When SrBiSnI4 (R-3m) is calculated with r2SCAN+rVV10, the density is 5.25 g/cm3, the energy above the convex hull of competing phases is 31 meV atom⁻¹ and the E_coh per atom is 2.99 eV atom⁻¹.

We ran DFT-r2SCAN on CsTl3F4 (Pm) and found that its density is 7.14 g/cm3 and its E_coh per atom is 3.43 eV atom⁻¹.

We ran DFT-PBE on MgFe2 (Fd-3m) and found that its density is 5.52 g/cm3, its energy above the convex hull of competing phases is 94 meV atom⁻¹, its E_coh per atom is 3.68 eV atom⁻¹ and its electronic DOS g(EF) is 1.10 per eV per atom.

We ran DFT-r2SCAN on Mg2ScO2(BO3) (Cm) and found that its density is 3.38 g/cm3, its energy above the convex hull of competing phases is 28 meV atom⁻¹ and its E_coh per atom is 6.23 eV atom⁻¹.

We ran r2SCAN+U on Li5Fe3O8 (C2) and found that its density is 3.94 g/cm3 and its energy above the convex hull of competing phases is 17 meV atom⁻¹.

When KAgFe2O4 (P-3m1) is calculated with r2SCAN+U, the density is 5.35 g/cm3 and the energy above the convex hull of competing phases is 64 meV atom⁻¹.

We ran DFT-r2SCAN on CsFeF4 (P-62m) and found that its density is 4.18 g/cm3, its energy above the convex hull of competing phases is -11 meV atom⁻¹ and its E_coh per atom is 4.31 eV atom⁻¹.

We ran DFT-r2SCAN on CsS3I (R3m) and found that its density is 3.52 g/cm3, its energy above the convex hull of competing phases is 628 meV atom⁻¹ and its E_coh per atom is 2.24 eV atom⁻¹.

We ran r2SCAN+D4 on Ti2NbSbTe5 (Cm) and found that its density is 6.52 g/cm3, its energy above the convex hull of competing phases is 104 meV atom⁻¹ and its electronic DOS g(EF) is 0.49 per eV per atom.

When NiCoF6 (P-1) is calculated with r2SCAN+U, the density is 4.25 g/cm3 and the energy above the convex hull of competing phases is 5 meV atom⁻¹.

When Rh2MnGe (I4/mmm) is calculated with DFT-r2SCAN, the density is 10.02 g/cm3, the energy above the convex hull of competing phases is 32 meV atom⁻¹, the E_coh per atom is 5.05 eV atom⁻¹ and the electronic DOS g(EF) is 0.34 per eV per atom.

We ran DFT-r2SCAN on SiP2ON4 (Pbam) and found that its density is 3.51 g/cm3, its energy above the convex hull of competing phases is 89 meV atom⁻¹ and its E_coh per atom is 5.13 eV atom⁻¹.

When TlBiS2 (R-3m) is calculated with optB86b-vdW, the density is 7.36 g/cm3 and the energy above the convex hull of competing phases is -33 meV atom⁻¹.

When CsFeZrF7 (Cmcm) is calculated with r2SCAN+U, the density is 4.43 g/cm3 and the energy above the convex hull of competing phases is 14 meV atom⁻¹.

When RbPO3 (P21/c) is calculated with DFT-PBE, the density is 3.10 g/cm3, the energy above the convex hull of competing phases is 6 meV atom⁻¹ and the E_coh per atom is 4.97 eV atom⁻¹.

We ran DFT-r2SCAN on HfOsGe (P-62m) and found that its density is 15.00 g/cm3, its energy above the convex hull of competing phases is 26 meV atom⁻¹, its E_coh per atom is 6.76 eV atom⁻¹ and its electronic DOS g(EF) is 0.39 per eV per atom.